Calculated properties

Ni0.375Mg0.625TiO3 [No. 148], random solid solution | HSE06 | theoretical band-gap energy 4.50 eV
laurionite-type Pb(OH)I, fluorine at the oxygen position | r2SCAN with HSE06 band edges | (−/+) level relative to the valence band maximum 2.35 eV | (−/+) level's depth below the conduction band minimum 1.34 eV